At the r2SCAN level, a nitrogen-on-oxygen substitution next to a nitrogen-on-oxygen substitution in monoclinic hafnia [P21/c] (first O site 4-coordinate by Hf, mean 2.20 Å, second O site 4-coordinate by Hf, mean 2.20 Å, spin-only moments 1 μB (charge -1) and 0 μB (charge -2), charge -2 in a higher-lying local minimum) (remark: one charge is never the lowest (negative U); the pair isn't bound at some charges) shows a ΔQ (-1/-2) of 2.67 amu^½ Å and a maximum ionic displacement between the -1 and -2 charge states of 0.11 Å.

According to HSE06, a tungsten vacancy in 2H-tungsten diselenide [P63/mmc] (total magnetic moment 2 μB for q = 0 and 3 μB for q = -1, metastable configuration at q = 0) (remark: the spin is unsure) has a ΔQ (0/-1) of 3.95 amu^½ Å and a maximum ionic displacement between the 0 and -1 charge states of 0.17 Å.

At the DD-r2SCAN level, C on Si's site next to F on O's site in alpha-quartz SiO2 [P3221] (net spin 1 μB at charge 0 and 0 μB at charge -1, in a metastable form at charge -1) (remark: it has rearranged away from the named sites) shows a ΔQ (0/-1) of 2.35 amu^½ Å and a maximum ionic displacement between the 0 and -1 charge states of 0.26 Å.

According to DD-r2SCAN, interstitial H next to interstitial O in beta-Ga2O3 [C2/m] (net spin 1 μB at charge +2 and 0 μB at charge +1) (remark: the pair isn't bound at some charges) has a ΔQ (+2/+1) of 3.08 amu^½ Å and a maximum ionic displacement between the +2 and +1 charge states of 0.29 Å.

At the r2SCAN level, Ge on Ga's site next to Li on Ga's site in wurtzite GaN [P63mc] (net spin 2 μB at charge +1 and 1 μB at charge 0) (remark: one charge would lose its carrier to a band) shows a ΔQ (+1/0) of 1.17 amu^½ Å and a maximum ionic displacement between the +1 and 0 charge states of 0.14 Å.

According to r2SCAN, an iron-on-aluminum substitution in aluminum nitride (overall spin moment 5 μB when the defect charge is 0, 4 μB when it is -1) has a ΔQ (0/-1) of 0.75 amu^½ Å and a maximum ionic displacement between the 0 and -1 charge states of 0.09 Å.

According to HSE06, nitrogen at an interstitial site in diamond (carbon) (overall spin moment 0 μB when the defect charge is +1, 1 μB when it is 0) has a ΔQ (+1/0) of 0.45 amu^½ Å and a maximum ionic displacement between the +1 and 0 charge states of 0.04 Å.

At the r2SCAN level, a carbon-on-nitrogen substitution next to a nitrogen vacancy in beta-silicon nitride (first N site 3-coordinate by Si, mean 1.74 Å, second N site 3-coordinate by Si, mean 1.74 Å, spin-only moments 1 μB (charge -1) and 0 μB (charge -2), charge -1 in a higher-lying local minimum) (remark: the pair isn't bound at some charges) shows a ΔQ (-1/-2) of 1.64 amu^½ Å and a maximum ionic displacement between the -1 and -2 charge states of 0.22 Å.

According to r2SCAN, an iron-on-silicon substitution in β-silicon carbide (overall spin moment 3 μB when the defect charge is +1, 4 μB when it is 0) (remark: a lower electronic state was found) has a ΔQ (+1/0) of 0.73 amu^½ Å and a maximum ionic displacement between the +1 and 0 charge states of 0.06 Å.

According to HISS, a manganese-on-silicon substitution in sinoite (disilicon dinitride oxide) (overall spin moment 3 μB when the defect charge is 0, 4 μB when it is -1) has a ΔQ (0/-1) of 1.49 amu^½ Å and a maximum ionic displacement between the 0 and -1 charge states of 0.14 Å.

According to HSE06, Au on Zr's site in monoclinic ZrO2 [P21/c] (net spin 1 μB at charge -2 and 0 μB at charge -3, in a metastable form at charge -3) has a ΔQ (-2/-3) of 4.75 amu^½ Å and a maximum ionic displacement between the -2 and -3 charge states of 0.38 Å.

At the HISS level, a tantalum-on-indium substitution in indium(III) phosphide (overall spin moment 1 μB when the defect charge is +1, 2 μB when it is 0) shows a ΔQ (+1/0) of 1.42 amu^½ Å and a maximum ionic displacement between the +1 and 0 charge states of 0.04 Å.